Calculated properties

wurtzite gallium(III) nitride, Li(Ga)-Beᵢ, charge +1, spin 1/2, about Cs symmetry, nucleus: Be with 3 N at 1.62 to 1.75 Å and 1 Li at 1.93 Å, part of the defect, 3.0 Å from the atom with the most spin
functional: PBEsol on HSE06 geometries
isotropic hyperfine coupling constant for ⁹Be: 0.16 MHz
dipolar hyperfine coupling constant T of ⁹Be (A∥ = a_iso + 2T): -0.16 MHz
CQ(⁹Be): 2.06 MHz
spin density integrated over the atom's Voronoi cell: -0.002 electrons

β-gallium(III) oxide (space group No. 12), Be(Ga)-Hᵢ, charge +1, spin 1/2, on the Ga site with 4 O at a mean 1.84 Å, about C1 symmetry, nucleus: Be with 4 O at 1.58 to 1.79 Å, part of the defect, 1.73 Å from the atom with the most spin
functional: HSE06
isotropic hyperfine coupling constant for ⁹Be: 2.81 MHz
dipolar hyperfine coupling constant T of ⁹Be (A∥ = a_iso + 2T): -1.20 MHz
CQ(⁹Be): -0.87 MHz
asymmetry parameter of the electric-field-gradient (EFG) tensor: 0.89
spin density integrated over the atom's Voronoi cell: -0.006 electrons
s-orbital spin population in the atom's PAW sphere: -0.002 electrons

4H-silicon carbide, B(Si)-Be(Si), 4H polytype, charge 0, spin 1/2, on the hexagonal site of Si and the hexagonal site of Si, about C1 symmetry, nucleus: Be with 3 C at 1.77 to 1.82 Å, part of the defect, 1.82 Å from the atom with the most spin
functional: HSE06
remark: the cell is far too small for this state
isotropic hyperfine coupling constant for ⁹Be: 1.68 MHz
dipolar hyperfine coupling constant T of ⁹Be (A∥ = a_iso + 2T): -0.70 MHz
CQ(⁹Be): 2.11 MHz
asymmetry parameter of the electric-field-gradient (EFG) tensor: 0.25
spin density integrated over the atom's Voronoi cell: 0.017 electrons
s-orbital spin population in the atom's PAW sphere: -0.001 electrons

h-BN (space group P63/mmc), Al on B's site next to Be on B's site, at the measured lattice, charge 0, spin 1/2, about C1 symmetry, nucleus: Be with 3 N at 1.54 to 1.59 Å, part of the defect, 1.59 Å from the atom with the most spin
functional: DD-PBE0 on HSE06 geometries
isotropic hyperfine coupling constant for ⁹Be: 5.08 MHz
dipolar hyperfine coupling constant T of ⁹Be (A∥ = a_iso + 2T): -1.72 MHz
CQ(⁹Be): 2.32 MHz
spin density integrated over the atom's Voronoi cell: 0.006 electrons

monoclinic ZrO2 (space group P21/c), Be on Zr's site, charge -1, spin 1/2, about C1 symmetry, nucleus: Be with 3 O at 1.53 to 1.57 Å and 1 Zr at 2.61 Å, part of the defect, 3.27 Å from the atom with the most spin
functional: r2SCAN on HSE06 geometries
remark: this charge is never the stable one
isotropic hyperfine coupling constant for ⁹Be: 0.10 MHz
dipolar hyperfine coupling constant T of ⁹Be (A∥ = a_iso + 2T): -0.23 MHz
CQ(⁹Be): 1.95 MHz
spin density integrated over the atom's Voronoi cell: 0.000 electrons